1. NaAgTl2S2Se2 (space group C2): PET-OMAD-S (machine-learned potential) (remark: doubtful: the cell and its end members may not have kept one structure) E_mix (ref. AgTlSSe and NaTlSSe, both I212121) 5.995 meV/atom